diamond cubic Si in No. 227, interstitial W (W_i) diffusion, path: the lowest for long-range travel, charge +1
functional: r2SCAN
remark: a change of spin could lower the barrier; this method missed its lab check
ΔP_min, lowest principal value of the transition-state elastic dipole tensor less the orientational average of the ground-state one (P > 0 for expansion): 6.5 eV
ΔP_2 (ΔP_1 ≤ ΔP_2 ≤ ΔP_3), principal values of the saddle-point elastic dipole minus the orientation-averaged ground-state dipole, positive = expansive: 6.5 eV
largest principal value of the saddle-point elastic dipole tensor relative to the orientationally averaged ground-state dipole tensor (positive for lattice expansion): 9.2 eV

monoclinic HfO2 in P21/c, Cu on Hf's site, charge 0, spin 1/2, about C1 symmetry, nucleus: Hf with 7 O at 2.06 to 2.16 Å, 2.06 Å from the atom with the most spin
functional: HSE06
remark: a lower, rearranged state exists
local spin population from Voronoi analysis: -0.017 electrons
spin-up minus spin-down s occupation in the atom's PAW sphere: -0.001 electrons
integrated p spin density inside the atomic PAW sphere: -0.001 electrons
d-orbital spin population in the atom's PAW sphere: -0.017 electrons

bare Cu(111) surface, reaction Ru(tmm)(CO)3 → Ru(tmm)(CO)2* + CO* (Ru(tmm)(CO)3 = tricarbonyl(trimethylenemethane)ruthenium) at a full inhibitor layer of benzenethiol (bound by PhSH → C6H5S* + ½ H2; 5.4 per nm²), 1.48 nm² cell
functional: rev-vdW-DF2//r2SCAN+rVV10
remark: not checked against measurements; a surface atom is drawn up, over an unknown barrier; from a constrained structure, not a true saddle
ΔE‡ relative to the separated reactants: 2.57 eV
transition-state energy relative to the adsorbed state: 2.94 eV
E_TS(inhibited) − E_TS(uninhibited), each at its best site: 2.64 eV

phosphorus–iron neutral-atom pair in isolation, lowest electronic state found
functional: scalar-relativistic r2SCAN
highest occupied one-electron energy level at an internuclear separation of 0.2 Å: -4.55 eV
highest occupied one-electron energy level at an internuclear separation of 0.25 Å: -3.31 eV
highest occupied one-electron energy level at an internuclear separation of 0.3 Å: -2.90 eV
highest occupied one-electron energy level at an internuclear separation of 0.35 Å: -2.54 eV
highest occupied one-electron energy level at an internuclear separation of 0.4 Å: -4.06 eV
highest occupied one-electron energy level at an internuclear separation of 0.45 Å: -4.88 eV